Task: estimate the r2SCAN result for monoclinic C4 Nb2 Ti3 (C2/m).
Answer: electronic DOS in a window of about ±0.4 eV centered on the Fermi energy 0.339 states/eV per atom

Task: estimate the r2SCAN result for hexagonal Fe1 Si1 Ti1 (P6̄2m) (remark: doubtful: the average over energy may be far from the value at the Fermi level itself, and can even change the other way).
Answer: electronic DOS in a window of about ±0.4 eV centered on the Fermi energy 0.583 states/eV per atom and spin polarization near the Fermi level 16.48 %

Q: What does r²SCAN+SOC give for hexagonal Au1 C2 Ti4 Zn1 (P6̄m2)?
A: The electronic DOS in a window of about ±0.4 eV centered on the Fermi energy is 0.626 states/eV per atom.

Q: What does LDA give for orthorhombic Al2 Ga2 Ru1 Sc3 Zn1 (Amm2)?
A: The electronic DOS in a window of about ±0.4 eV centered on the Fermi energy is 0.700 states/eV per atom.

Q: What does HSE06 give for tetragonal In2 Pd1 Rh1 (P4/mmm)?
A: The electronic DOS in a window of about ±0.4 eV centered on the Fermi energy is 0.348 states/eV per atom.

Q: What does PBEsol give for tetragonal Al1 Ge2 Pd7 (I4/mmm)?
A: The electronic DOS in a window of about ±0.4 eV centered on the Fermi energy is 0.298 states/eV per atom.

Q: What does r2SCAN give for a neutral Mo-on-Si antisite defect in orthorhombic Mo1 Si1 Ti1 (Pnma) (24-atom cell)?
A: The electronic DOS in a window of about ±0.4 eV centered on the Fermi energy is 0.587 states/eV per atom.

Task: estimate the HSE06 result for ZrMo2Se6 (P-31c).
Answer: electronic DOS in a window of about ±0.4 eV centered on the Fermi energy 0.351 states/eV per atom

Task: estimate the LDA result for In4N2PAs (P3m1).
Answer: electronic DOS in a window of about ±0.4 eV centered on the Fermi energy 0.107 states/eV per atom

Q: What does r²SCAN+SOC give for a Ta-for-Pt substitution in 1T-PtSe₂ (P3̄m1) (1 in 18)?
A: The electronic DOS in a window of about ±0.4 eV centered on the Fermi energy is 0.262 states/eV per atom.

Task: estimate the r2SCAN result for orthorhombic Ag1 B4 Ni7 (Amm2) (far pair).
Answer: electronic DOS in a window of about ±0.4 eV centered on the Fermi energy 0.538 states/eV per atom and pair binding energy (negative = bound) -0.270 eV

Q: What does r2SCAN give for a neutral Ga-on-Y antisite defect in trigonal Ga2 Sr1 Y1 Zn2 (P3̄m1) (24-atom cell)?
A: The electronic DOS in a window of about ±0.4 eV centered on the Fermi energy is 0.410 states/eV per atom.

Task: estimate the HSE06 result for rhombohedral Ge1 Hf2 Sb1 (R3m).
Answer: electronic DOS in a window of about ±0.4 eV centered on the Fermi energy 0.411 states/eV per atom

Task: estimate the HSE06 result for trigonal Ir5 Mn1 Sn6 (P3̄1m) (middle pair).
Answer: electronic DOS in a window of about ±0.4 eV centered on the Fermi energy 0.362 states/eV per atom, spin polarization near the Fermi level -4.66 %, total spin magnetic moment of the cell 7.581 Bohr magnetons and largest local magnetic moment (spin contribution) 4.226 Bohr magnetons

Q: What does optB88-vdW give for a S-for-P substitution (8-fold site) in α-WP₂ (1 in 24)?
A: The electronic DOS in a window of about ±0.4 eV centered on the Fermi energy is 0.336 states/eV per atom.

Task: estimate the HSE12s result for hexagonal Al1 Bi2 Hf3 Zr3 (P6̄2m).
Answer: electronic DOS in a window of about ±0.4 eV centered on the Fermi energy 0.275 states/eV per atom

Q: What does r²SCAN+SOC give for A15 Ta₃Au?
A: The electronic DOS in a window of about ±0.4 eV centered on the Fermi energy is 1.031 states/eV per atom.

Q: What does HSE06 give for a neutral La interstitial in La3Pt4Ge4 (Immm) (33-atom cell)?
A: The electronic DOS in a window of about ±0.4 eV centered on the Fermi energy is 0.434 states/eV per atom.

Q: What does r2SCAN give for Ti3Ga5 (Pmmm)?
A: The electronic DOS in a window of about ±0.4 eV centered on the Fermi energy is 0.476 states/eV per atom.

Task: estimate the PBEsol result for a Se-for-O substitution in rutile VO₂ (P4₂/mnm) (6.25% Se) (remark: doubtful: the cell isn't fully relaxed).
Answer: electronic DOS in a window of about ±0.4 eV centered on the Fermi energy 0.503 states/eV per atom, spin polarization near the Fermi level 37.90 %, total spin magnetic moment of the cell 3.795 Bohr magnetons and largest local magnetic moment (spin contribution) 1.034 Bohr magnetons

Task: estimate the OFR2 result for a Hf-for-Zr substitution in orthorhombic C6 Mo1 Si4 Zr1 (Pmm2) (1 in 4).
Answer: electronic DOS in a window of about ±0.4 eV centered on the Fermi energy 0.190 states/eV per atom

Q: What does LDA give for an Au-for-Zn substitution in rhombohedral Ir3 Zn2 (R3̄m) (1 in 14)?
A: The electronic DOS in a window of about ±0.4 eV centered on the Fermi energy is 0.741 states/eV per atom.

Q: What does PBEsol give for a Gd-for-La substitution in tetragonal Ba1 La1 O1 (P4/nmm) (1 in 8)?
A: The electronic DOS in a window of about ±0.4 eV centered on the Fermi energy is 1.219 states/eV per atom, the spin polarization near the Fermi level is -1.13 %, the total spin magnetic moment of the cell is 13.32 Bohr magnetons and the largest local magnetic moment (spin contribution) is 6.738 Bohr magnetons.

Task: estimate the TASK result for hexagonal C2 P1 Se1 Ti4 (P6̄m2).
Answer: electronic DOS in a window of about ±0.4 eV centered on the Fermi energy 0.386 states/eV per atom

Q: What does HSE06 give for Y6Sb2As3Te (P-1)?
A: The electronic DOS in a window of about ±0.4 eV centered on the Fermi energy is 0.179 states/eV per atom.

Task: estimate the BLYP result for a Pt-for-Au substitution (14-fold site) in monoclinic Au8 Ca1 Ni4 (C2/m) (1 in 16).
Answer: electronic DOS in a window of about ±0.4 eV centered on the Fermi energy 0.790 states/eV per atom

Task: estimate the HSE06 result for orthorhombic Ag3 La2 Mg3 Y1 (Amm2).
Answer: electronic DOS in a window of about ±0.4 eV centered on the Fermi energy 0.713 states/eV per atom

Q: What does PBEsol give for monoclinic C3 N1 Zr6 (C2)?
A: The electronic DOS in a window of about ±0.4 eV centered on the Fermi energy is 0.470 states/eV per atom, the shear modulus (VRH average) is 115.2 GPa, the Young's modulus E in the Hill approximation is 283.1 GPa, the Γ-point frequency of the computational cell's topmost phonon branch is 577.9 cm-1, the Zr₃N₂–Zr₃C₂ mixing energy (Immm endmembers as reference) is -14.01 meV/atom and the ν_H is 0.228.

Q: What does PBEsol give for a W-for-Zr substitution (site 2 of 4) in trigonal Te6 Zr5 (P3̄m1) (1 in 15)?
A: The electronic DOS in a window of about ±0.4 eV centered on the Fermi energy is 0.636 states/eV per atom.

Task: estimate the r2SCAN result for a neutral Sn vacancy in hexagonal As3 Sn3 Y10 (P6̄2m) (32-atom cell).
Answer: electronic DOS in a window of about ±0.4 eV centered on the Fermi energy 0.749 states/eV per atom

Q: What does AM05 give for Ca3Cu2O5 (Immm)?
A: The electronic DOS in a window of about ±0.4 eV centered on the Fermi energy is 0.191 states/eV per atom.

Q: What does r2SCAN give for a neutral Mg vacancy in orthorhombic Ag1 Mg2 Y1 (Cmcm) (32-atom cell)?
A: The electronic DOS in a window of about ±0.4 eV centered on the Fermi energy is 0.610 states/eV per atom.